Computed values

When the (110) cubic AuSb surface in Fm-3m, #225 (6.0 Å thick) is calculated with HSE12s (remark: doubtful: it includes the strain energy of another functional's geometry), the E_surf is 0.52 J m⁻². When V_{Cd}^{0} (site 4 of 4) in orthorhombic Cd6SSe5 in Cmmm, #65 (24-atom simulation cell) is calculated with MGGAC, the N(E) within ~0.4 eV of E_F is 0.519 states/eV per atom.